Calculated properties

At the hybrid DFT (HSE06) level, 10H-carborundum [#156] shows an energy of formation of -0.28 eV per atom. Experiment gives SiC (phase not stated) a formation enthalpy of -65.3 kJ/mol (298 K).

At the the study of doping limits (r2SCAN+rVV10, against HSE06's band edges) level, AgBiP$_{2}$S$_{6}$ [#2] shows a n-type doping limit below the conduction-band bottom of 0.33 eV.